First-principles data

compound; case; functional; remark; mean H-As ICOHP (added H bonded to 1 As) [eV]; mean H-As bond order ICOBI (added H bonded to 1 As)
HF-adsorbed GaAs(110) (surface density 6.7 HF nm⁻², no preadsorbed species); in-plane supercell area: 1.35 nm2; r2SCAN+rVV10; from a provisional projection; -6.21; 0.93